DFT results

Calculations on palladium replacing silicon (PdSi) in molybdenum silicide MoSi₂ [I4/mmm, no. 139] (Δμi ≤ 0 and vacancy E_f ≥ 0 as the only bounds on the rich limits, no limits from other compounds) with RPBE on r2SCAN geometries (remark: not checked against measurements; may not be converged with the cell's size) yield a solution energy (Mo-rich, Pd from bulk Pd) of 1.32 eV and a solution energy (Si-rich, Pd from bulk Pd) of 2.01 eV.

With r2SCAN, we obtain for an added Hf atom in a-Ni₅₀Zr₅₀ (initially placed in the largest voids and relaxed, averaged over sites) (remark: not checked against measurements; a learned potential made the glass) a solution energy (against bulk Hf) of 0.27 eV.

With HSE06 on r2SCAN geometries, we obtain for an additional Ba atom in porous low-k organosilicate (SiCOH) containing two CH3 groups for every three Si (charge state 0, averaged over the lowest-energy site in each cell) (remark: not checked against measurements; the glass is a bond-switching model) a solution energy (against a free Ba atom) of -1.70 eV.

With optB86b-vdW on r2SCAN geometries, we obtain for iridium replacing silicon (IrSi) in Ti₃SiC₂ [P6₃/mmc, no. 194] (remark: not checked against measurements) a solution energy (against bulk Ir and bulk Si) of 0.65 eV.

Calculations on osmium replacing aluminum (OsAl) in TiAl₃ intermetallic [I4/mmm, no. 139] (most stable of the symmetry-inequivalent sites, chemical-potential limits from the pure elements or the onset of spontaneous vacancies, other compounds neglected) with RPBE on r2SCAN geometries (remark: not checked against measurements) yield a solution energy (Ti-rich, Os from bulk Os) of -0.04 eV and a solution energy (Al-rich, Os from bulk Os) of 0.48 eV.

With r2SCAN, we obtain for P bound to the Ta vacancy in tantalum silicide TaSi₂ [P6₂22, no. 180] (P coordinated by 7 Si and 2 Ta, vacancy formation energy included, P referenced to P2 gas and removed Ta to elemental Ta) (remark: not checked against measurements) a solution energy (without zero-point energy) of 3.69 eV and a solution energy (with zero-point energy) of 3.71 eV.

Calculations on an added Bi atom in a-La₂O₃ (in charge state +1, EF = (E_VBM + E_CBM)/2, averaged over the most favourable site per cell) with HSE06 on r2SCAN geometries (remark: not checked against measurements; a learned potential made the glass; the glass settled further in some cells; this method may prefer other sites) yield a solution energy (against a free Bi atom) of -2.23 eV.

With r2SCAN+rVV10 on rescaled r2SCAN geometries, we obtain for B bound to the V vacancy in vanadium aluminum carbide V₂AlC [P6₃/mmc, no. 194] (B with 3 C neighbors, incl. vacancy formation, μ_B from α-B, μ_V from elemental V) (remark: not checked against measurements) a solution energy (without zero-point energy) of 3.79 eV.

Calculations on interstitial Au in TaN [P-6m2] with optB86b-vdW on r2SCAN geometries (remark: not checked against measurements; it pushes an atom of N off its site) yield a solution energy (against bulk Au) of 13.59 eV.

With r2SCAN, we obtain for interstitial In in Ta4N3 [I4/mmm] (vacancy-ordered rock-salt structure) (remark: not checked against measurements; the ideal crystal is unstable in this method) a solution energy (against bulk In) of 8.92 eV.

Calculations on antimony replacing tantalum (SbTa) in tantalum carbide Ta₂C [P3̄m1, no. 164] with PBEsol on r2SCAN geometries (remark: not checked against measurements) yield a solution energy (against bulk Sb and bulk Ta) of 3.76 eV.

Calculations on bismuth replacing boron (BiB) in zirconium boride ZrB₂ [P6/mmm, no. 191] (Δμi ≤ 0 and vacancy E_f ≥ 0 as the only bounds on the rich limits, no limits from other compounds) with PBEsol on r2SCAN geometries (remark: not checked against measurements; may not be converged with the cell's size) yield a solution energy (Zr-rich, Bi from bulk Bi) of 8.15 eV and a solution energy (B-rich, Bi from bulk Bi) of 9.77 eV.

Calculations on an extra La atom in amorphous Ti47N33O20 (relaxed from the largest voids, mean over sites) with RPBE on r2SCAN geometries (remark: not checked against measurements; a learned potential made the glass; the glass settled further at some sites) yield a solution energy (against bulk La) of -0.66 eV.

With PBEsol on r2SCAN geometries, we obtain for an extra Pt atom in amorphous Al2O3 (charge +4, Fermi level at mid-gap, mean over cells' lowest sites) (remark: not checked against measurements; a learned potential made the glass; charge or spin leaves the guest in some cells; an electronic state is unsure; this method may prefer other sites) a solution energy (against bulk Pt) of 8.55 eV and a solution energy (against a free Pt atom) of 2.13 eV.

With RPBE on rescaled r2SCAN geometries, we obtain for interstitial F in Re [P63/mmc] (most stable site, F next to 4 Re, F taken from HF with release of H2) (remark: not checked against measurements) a solution energy (without zero-point energy) of 5.18 eV and a solution energy (with zero-point energy from r2SCAN) of 5.17 eV.

Calculations on interstitial B in Mo3Al [Pm-3n] (most stable site, B next to 5 Mo and 2 Al, B taken from α-rhombohedral B) with RPBE on rescaled r2SCAN geometries (remark: not checked against measurements) yield a solution energy (without zero-point energy) of 2.30 eV.